First-principles data

orthorhombic MgLuNO (Pmma, #51) by r²SCAN+D3(BJ)-ATM (remark: without LO-TO splitting) → highest-frequency Γ mode without LO–TO splitting 553 cm⁻¹
cubic Cs-Na-Bi compound CsNa$_{2}$Bi (Fm$\bar{3}$m, #225) by AM05 → Hill-averaged shear modulus G$_{H}$ 7.90 GPa, isotropic Young's modulus in the Voigt–Reuss–Hill (VRH) scheme 20.21 GPa, elastic constant C$_{11}$ 30.37 GPa, elastic constant C$_{12}$ 7.64 GPa, elastic constant C$_{44}$ 6.17 GPa, Voigt-Reuss-Hill Poisson ratio ν$_{VRH}$ 0.279